HfP2O7 (space group Pnnm) by r2SCAN => ⟨V_Bader⟩(Hf) 9.8 Å³, ⟨V_Bader⟩(P) 2.7 Å³, ⟨V_Bader⟩(O) 17.4 Å³
K3Cu3Ta2S8 (space group C2/c) by r2SCAN+rVV10 => ⟨V_Bader⟩(K) 21.9 Å³, ⟨V_Bader⟩(Cu) 13.9 Å³, ⟨V_Bader⟩(Ta) 13.9 Å³, ⟨V_Bader⟩(S) 31.7 Å³
Li2CuO2 (space group C2/m) by r2SCAN+U => ⟨V_Bader⟩(Li) 2.9 Å³, ⟨V_Bader⟩(Cu) 10.8 Å³, ⟨V_Bader⟩(O) 14.5 Å³
Sc2NiPtBi2 (space group Pm) by r2SCAN => ⟨V_Bader⟩(Sc) 11.9 Å³, ⟨V_Bader⟩(Ni) 18.2 Å³, ⟨V_Bader⟩(Pt) 27.0 Å³, ⟨V_Bader⟩(Bi) 29.8 Å³
Cs2HgBr4 (space group P21/c) by r2SCAN+rVV10 => ⟨V_Bader⟩(Cs) 39.6 Å³, ⟨V_Bader⟩(Hg) 25.6 Å³, ⟨V_Bader⟩(Br) 42.0 Å³
Ga2(SeO4)3 (space group R-3) by r2SCAN => ⟨V_Bader⟩(Ga) 6.8 Å³, ⟨V_Bader⟩(Se) 8.0 Å³, ⟨V_Bader⟩(O) 15.4 Å³
ZrPt6Zn5 (space group Cmmm) by r2SCAN => ⟨V_Bader⟩(Zr) 11.6 Å³, ⟨V_Bader⟩(Pt) 19.0 Å³, ⟨V_Bader⟩(Zn) 10.6 Å³
In(SeH)Se (space group Pc) by r2SCAN+rVV10 => ⟨V_Bader⟩(In) 20.8 Å³, ⟨V_Bader⟩(H) 7.1 Å³, ⟨V_Bader⟩(Se) 34.6 Å³
NiFeTe2 (space group P-4m2) by r2SCAN+rVV10 => ⟨V_Bader⟩(Ni) 13.9 Å³, ⟨V_Bader⟩(Fe) 12.5 Å³, ⟨V_Bader⟩(Te) 31.8 Å³
Sn4(PO4)3 (space group R3c) by r2SCAN => ⟨V_Bader⟩(Sn) 25.9 Å³, ⟨V_Bader⟩(P) 2.8 Å³, ⟨V_Bader⟩(O) 17.2 Å³
La7Pt4Au (space group Cm) by r2SCAN => ⟨V_Bader⟩(La) 25.8 Å³, ⟨V_Bader⟩(Pt) 36.1 Å³, ⟨V_Bader⟩(Au) 37.6 Å³
ordered Hf0.5Zr0.5Ag2 (space group P4/mmm) by r2SCAN => ⟨V_Bader⟩(Hf) 15.2 Å³, ⟨V_Bader⟩(Zr) 15.6 Å³, ⟨V_Bader⟩(Ag) 20.3 Å³
Ba4GeSb4 (space group P42/nmc) by r2SCAN+rVV10 => ⟨V_Bader⟩(Ba) 31.0 Å³, ⟨V_Bader⟩(Ge) 21.4 Å³, ⟨V_Bader⟩(Sb) 52.4 Å³
SrSeF6 (space group R-3m) by r2SCAN => ⟨V_Bader⟩(Sr) 16.9 Å³, ⟨V_Bader⟩(Se) 9.5 Å³, ⟨V_Bader⟩(F) 13.6 Å³
LaNiGe (space group I41md) by r2SCAN => ⟨V_Bader⟩(La) 22.2 Å³, ⟨V_Bader⟩(Ni) 18.1 Å³, ⟨V_Bader⟩(Ge) 23.0 Å³
Fe2HfF8 (space group I-42m) by r2SCAN+U => ⟨V_Bader⟩(Fe) 9.6 Å³, ⟨V_Bader⟩(Hf) 9.2 Å³, ⟨V_Bader⟩(F) 12.7 Å³
CrRh2Pt8 (space group C2/m) by r2SCAN => ⟨V_Bader⟩(Cr) 9.3 Å³, ⟨V_Bader⟩(Rh) 13.5 Å³, ⟨V_Bader⟩(Pt) 15.9 Å³
Ca4ZnGa3 (space group Pmm2) by r2SCAN => ⟨V_Bader⟩(Ca) 16.2 Å³, ⟨V_Bader⟩(Zn) 33.7 Å³, ⟨V_Bader⟩(Ga) 35.9 Å³
Rh2MnIn (space group P4/mmm) by r2SCAN => ⟨V_Bader⟩(Rh) 17.9 Å³, ⟨V_Bader⟩(Mn) 11.1 Å³, ⟨V_Bader⟩(In) 14.3 Å³
Ag2TiTe3O12 (space group C2/m) by r2SCAN => ⟨V_Bader⟩(Ag) 22.9 Å³, ⟨V_Bader⟩(Ti) 6.7 Å³, ⟨V_Bader⟩(Te) 8.4 Å³, ⟨V_Bader⟩(O) 13.9 Å³
Sr3Au2As4 (space group C2/m) by r2SCAN+rVV10 => ⟨V_Bader⟩(Sr) 19.2 Å³, ⟨V_Bader⟩(Au) 27.4 Å³, ⟨V_Bader⟩(As) 28.1 Å³
Ta3Nb6Mo (space group P21/m) by r2SCAN => ⟨V_Bader⟩(Ta) 18.8 Å³, ⟨V_Bader⟩(Nb) 17.0 Å³, ⟨V_Bader⟩(Mo) 19.1 Å³
CoNi6Pd (space group P4/mmm) by r2SCAN => ⟨V_Bader⟩(Co) 10.3 Å³, ⟨V_Bader⟩(Ni) 10.7 Å³, ⟨V_Bader⟩(Pd) 14.6 Å³
NaGeCl3 (space group P21/c) by r2SCAN+rVV10 => ⟨V_Bader⟩(Na) 9.3 Å³, ⟨V_Bader⟩(Ge) 19.9 Å³, ⟨V_Bader⟩(Cl) 33.7 Å³